First-principles data

Sn<sub>2</sub>BeMgAs<sub>4</sub> (space group I-4, tetragonal)
functional: G₀W₀@r2SCAN (with r2SCAN's spin-orbit coupling added)
computed G0W0+SOC direct–fundamental gap difference: 0.00 eV